Relaxed structures from a DFT study of the reaction NiCp(NO)* → Ni(cyclo[CCHCHCHCH])(NO)* + H* on Al/Ni-terminated NiAl(110) precovered with 22.4 Ni per nm²

They can include metastable forms and reference structures, such as a clean host or a free molecule. Learned potentials proposed many of the starting structures, and made any amorphous part.

A slab (Al32Ni53, net moment 9.5 μB), relaxed in rev-vdW-DF2 with the first 32 atoms held:
85
Lattice="9.9787 0 0 -3.3262 9.408 0 0 0 27.5" pbc="T T F"
Ni 0 0 6
Al 2.495 0 6
Ni 4.989 0 6
Al 7.484 0 6
Al -0.832 2.352 6
Ni 1.663 2.352 6
Al 4.158 2.352 6
Ni 6.652 2.352 6
Ni -1.663 4.704 6
Al 0.832 4.704 6
Ni 3.326 4.704 6
Al 5.821 4.704 6
Al -2.495 7.056 6
Ni 0 7.056 6
Al 2.495 7.056 6
Ni 4.989 7.056 6
Al 0.832 1.176 8.037
Ni 3.326 1.176 8.037
Al 5.821 1.176 8.037
Ni 8.316 1.176 8.037
Ni 0 3.528 8.037
Al 2.495 3.528 8.037
Ni 4.989 3.528 8.037
Al 7.484 3.528 8.037
Al -0.832 5.88 8.037
Ni 1.663 5.88 8.037
Al 4.158 5.88 8.037
Ni 6.653 5.88 8.037
Ni -1.663 8.232 8.037
Al 0.832 8.232 8.037
Ni 3.326 8.232 8.037
Al 5.821 8.232 8.037
Ni -0.006 0.027 10.038
Ni 6.663 2.328 10.037
Al 5.768 4.649 10.017
Ni -1.664 4.707 10.029
Al -2.444 7.111 10.011
Ni 4.989 7.056 10.027
Al 7.497 0.013 10.089
Al 9.138 2.337 10.091
Ni 1.67 2.372 10.099
Al 4.165 2.367 10.057
Al 0.822 4.708 10.052
Ni 3.297 4.686 10.126
Ni 0.023 7.075 10.139
Al 2.496 7.052 10.054
Al -0.831 9.396 10.062
Ni 1.659 9.382 10.103
Ni 6.647 5.892 11.759
Ni 3.338 1.185 11.947
Ni 0.025 3.53 12.013
Al 7.494 3.558 12.028
Ni 1.631 5.891 11.993
Ni 3.314 8.218 12.014
Al 5.817 8.215 12.039
Al 0.844 1.165 12.08
Al 5.826 1.16 12.074
Ni 4.947 3.506 12.136
Al 4.205 5.91 12.127
Ni -1.628 8.239 12.116
Al -0.911 5.829 12.162
Ni 8.316 1.176 12.256
Al 2.499 3.536 12.304
Al 0.818 8.248 12.367
Ni 6.277 4.788 13.846
Ni 6.649 2.462 13.934
Ni 7.064 6.998 13.864
Ni 4.636 7.499 14.02
Ni 6.631 9.322 13.981
Ni 2.242 0.716 14.074
Ni 4.503 1.506 14.089
Ni 0.49 2.371 14.121
Ni -1.244 4.056 14.077
Ni 1.18 4.691 14.072
Ni 2.254 7.043 14.055
Ni 3.092 9.396 14.138
Ni 3.637 5.142 14.241
Ni -0.201 6.579 14.227
Ni 2.74 2.968 14.61
Ni 0.749 8.723 14.717
Ni 8.422 1.402 14.79
Ni 4.967 3.53 15.277
Ni -1.543 8.165 15.282
Ni 7.888 5.705 15.543
Ni 5.519 5.979 15.619
